Calculated properties

[HSE] MgCd2As2 [P-3m1, #164]: calculated band gap = 0.5 eV